Fr2NaGaCl5F [I4mm], +5.4% shear strain between [110] and [001] by r2SCAN (remark: doubtful: two programs disagree under PBEsol) -> distance from sodium to the closest atom in its first coordination shell 2.380 Å, longest Na–X distance (X = first-shell neighbor) 2.380 Å
monoclinic NaICl2 [C2/c] by HSE06 -> distance from sodium to the closest atom in its first coordination shell 2.788 Å, longest Na–X distance (X = first-shell neighbor) 3.000 Å